Simulation summary

Compound & System & Functional & Remark & Result \\
\hline
reaction Ru(CH3)Cp(CO)2* → Ru(CH3)Cp(CO)* + CO* on Ru(0001) precovered with 7.5 CO per nm² & 1.59 nm² cell & r2SCAN+rVV10//rev-vdW-DF2 & the same calculation in rev-vdW-DF2 missed its lab check on clean surfaces' barriers & activation energy (E$_{a}$) relative to the adsorbed reactant state 0.42 eV; transition-state energy relative to the gas-phase reactant -2.55 eV; coverage-induced shift of the transition-state energy from its clean-surface value, both relative to the gas phase 0.58 eV \\
fcc Al Σ3(111)[1-10] symmetrical tilt grain boundary with Zr solute & one solute atom per 0.83 nm² & GGA-PBEsol & the same calculation in r2SCAN missed its lab check; may depend on the cell's size & impurity segregation energy from substitutional solution in bulk aluminum, energetically most favourable site (negative if bound) -0.12 eV \\
clean (110)-oriented AlAs surface & reaction Sb2(g) → Sb2* (adsorption of a growth species), 1.36 nm² cell & r2SCAN+rVV10 & its k-points omit Γ, so the gap may be too wide & slab HOMO before adsorption w.r.t. the vacuum level -5.81 eV; LUMO of the slab before adsorption vs. vacuum -3.96 eV; E$_{HOMO}$ of the slab after adsorption, referenced to the vacuum level -5.35 eV; lowest unoccupied orbital energy of the slab–adsorbate system, relative to vacuum -3.83 eV \\
amorphous HfO2 with 6.7 OH per nm² & band of the bend of OH bonded to two Hf (the 3rd highest in wavenumber of 7 such; one mode per cell) at the reacting site after the step O-HfCl3* + H2O → O-HfCl2(OH)* + HCl (earlier: HfCl4 binds at O-H and loses Cl as HCl), 1.2 nm² cell & r2SCAN+rVV10 & not checked against measurements; one small patch, and a learned potential made the glass; the product may have lower forms & infrared intensity per cell for polarization perpendicular to the surface 7.0 km/mol \\